Simulation summary

[r2SCAN meta-GGA] amorphous In-Ga-O with In:Ga = 1:5, O atom (bonded to 2 In and 2 Ga; 2.96 Å from the defect) at an O vacancy (charge 0; the missing O was bonded to 2 In and 2 Ga; nearest metals In at 2.0 Å, In at 2.0 Å, Ga at 2.1 Å, Ga at 2.5 Å and Ga at 3.1 Å) (remark: such values missed their lab check; a learned potential made the glass): oxygen-17 quadrupolar coupling C_Q = 3.70 MHz, asymmetry ηQ of the quadrupole coupling tensor = 0.57
[r2SCAN+rVV10 on rescaled rev-vdW-DF2 geometries] one carbon atom incorporated on the aluminum sublattice of Al3Sc at 2.5 Å below the Al/Sc-terminated (111) face, C relaxes off the site (remark: the same calculation in rev-vdW-DF2 missed its lab check on pure metals): substitution energy of C for Al (C referenced to gas-phase CH4 minus 2 H2, Al to solid Al) = 3.32 eV, segregation energy ΔE_seg referenced to a like site 4.9 Å beneath the surface (negative values favour this site) = -0.23 eV
[DFT (PBEsol)] TiO2 in the anatase structure, (112) film at +0.5% biaxial strain, space group C2/c (remark: not checked against measurements): ΔE_strain relative to the unstrained structure = 1.3 meV per formula unit, in-plane stress (σxx + σyy)/2 (tensile positive) = 1.1 GPa
[ωB97X-D3(BJ)] gaseous Co(SiH3)2Cp(CO): electric dipole moment = 3.73 D
[r2SCAN meta-GGA] amorphous In-Ga-Zn oxide (In:Ga:Zn = 2:1:1), O atom (bonded to 3 In; 3.27 Å from the defect) at an O vacancy holding one H (charge +1; as H on metal; the missing O was bonded to 1 In, 1 Ga and 1 Zn; nearest metals Ga at 1.8 Å, In at 2.3 Å, Zn at 2.6 Å, Ga at 3.3 Å and Zn at 3.5 Å) (remark: such values missed their lab check; a learned potential made the glass): oxygen-17 quadrupolar coupling C_Q = 4.47 MHz, asymmetry ηQ of the quadrupole coupling tensor = 0.64
[ωB97M-V//ωB97X-D3(BJ)] gas-phase reaction Mo(cyclo[CH2CHCHCHCHCHCH])(CO)2 + Si(OH)2(OSiH3)2 → MoH(cyclo[CH2CHCHCHCHCHCH])(OSi(OH)(OSiH3)2)(CO)2, second reactant: a molecular model of a geminal silanol; surface modeled: silica: transmission coefficient κ (Eckart tunneling, highest TS, 100 °C) = 1, transmission coefficient κ (Eckart tunneling, highest TS, 200 °C) = 1, transmission coefficient κ (Eckart tunneling, highest TS, 300 °C) = 1, transmission coefficient κ (Eckart tunneling, highest TS, 400 °C) = 1
[r2SCAN meta-GGA] an extra Al atom in amorphous Al2O3, charge +3, Fermi level at mid-gap, mean over cells' lowest sites (remark: not checked against measurements; a learned potential made the glass): solution energy relative to bulk Al = -2.01 eV, solution energy relative to a free aluminum atom = -5.60 eV
[LAK on r2SCAN geometries] amorphous indium gallium zinc oxide with an atomic ratio of In:Ga:Zn = 3:1:1, O atom (bonded to 3 In and 1 Ga; 3.68 Å from the defect) at interstitial H (charge -1; as H on metal; nearest metals In at 1.8 Å, Ga at 1.8 Å, In at 3.1 Å, Ga at 3.1 Å and In at 3.4 Å) (remark: such values missed their lab check; a learned potential made the glass; usually not the lowest form at this charge; the sign means little, as η is near 1): oxygen-17 quadrupolar coupling C_Q = -2.37 MHz
[r2SCAN+rVV10] β-Si3N4(0001) with NH2 and NH coverages of 6.0 and 6.0 nm⁻², etch step (*N)2(*NH)Zr(NH2) + HF(g) → (*N)2(*NH)ZrF + NH3(g) (HF replacing NH2; Zr in place of the reacting Si atom; the site also has a dative bond to *NH), 1.50 nm² cell: new Zr-F bond length in the product = 1.98 Å
[HSE06-D3(BJ)//r2SCAN+rVV10] otherwise unpassivated GaAs(110) surface, reaction H* + H* → H2(g) (recombinative desorption) at two top atoms that surface each other across a trough (Ga-H and As-H), 1.35 nm² cell (remark: not checked against measurements): reaction energy with products at infinite separation = -0.18 eV, surface reaction energy excluding product desorption = -0.29 eV, E_des (product) = 0.11 eV
[HSE06 (partly with r2SCAN force constants) + T-matrix and Boltzmann transport] alpha-Al2O3 (space group R-3c), Ge on Al's site, charge -3, Ge relaxed off the site, no free-carrier scattering, averaged over directions (remark: the same calculation in r2SCAN missed its lab check on dopants that give free carriers; the defect's scattering is probably a little low; may not be converged in the phonon mesh): lattice thermal conductivity at 300 K for a defect concentration of 1 × 10¹⁷ cm⁻³ = 37.3 W/mK, κ_lat(300 K) at a defect concentration of 1×10¹⁸ cm⁻³ = 36.8 W/mK, phonon thermal conductivity at 300 K and a defect density of 1 × 10¹⁹ cm⁻³ = 33.6 W/mK, phononic thermal conductivity at 300 K with 1 × 10²⁰ defects per cubic centimeter = 21.7 W/mK, lattice thermal conductivity at 300 K for a defect concentration of 1 × 10²¹ cm⁻³ = 8.89 W/mK
[PBEsol + dilute-defect thermodynamics] YSi (space group Cmcm), 0.2 at.% excess Y (remark: the same calculation in r2SCAN missed its lab check on diffusion in compounds): sum of effective formation and migration energies for Y interstitial diffusion along b at 300 °C = 5.98 eV
[ωB97M-V//ωB97X-D3(BJ)] dissociative (e,2e) reaction of gas-phase LuH2 leading to neutral LuH and the H⁺ ion (remark: not checked against measurements): 0 K thermochemical threshold energy = 15.67 eV
[rev-vdW-DF2] parallel two-layer stack with GaSe (AbbA sites) below and SnSe2 (CaB sites) above, sites lettered from the bottom, anions in capitals, strained to a common lattice (remark: not checked against measurements): electrostatic potential difference (vacuum above minus vacuum below) = -28.7 mV, rigid-layer shear (C) mode frequency = 13.6 cm^-1, wavenumber of the rigid-layer breathing mode = 24.5 cm^-1
[rev-vdW-DF2] bare Pt(111) surface, ordered monolayer of the thiol C18H38S (R-SH → RS* + ½ H2, R = octadecyl) (remark: this kind of calculation missed its lab check): most favourable monolayer density in terms of energy per molecule (of 3.75, 4.28 and 5) = 3.75 molecules/nm²
[LAK ΔSCF on r2SCAN geometries] InGaZnO4 in the amorphous phase, In atom (neighbours O at 2.06, 2.08, 2.19 and 2.27 Å; H at 1.85 Å; nearest metal In at 3.13 Å; 1.85 Å from the defect) at an O vacancy holding two H (charge +2; as one H on metal and a hydroxyl; the missing O was bonded to 2 In and 1 Zn; nearest metals In at 2.0 Å, In at 2.3 Å, Zn at 2.7 Å, Ga at 3.4 Å and Ga at 3.6 Å) (remark: not checked against measurements; a learned potential made the glass; the structure isn't a minimum in HSE06; without the cell's charged background, about 0.2 eV higher per unit of positive charge): In 3d chemical shift in binding energy, referenced to the average of all In sites in the defect-free film = 0.52 eV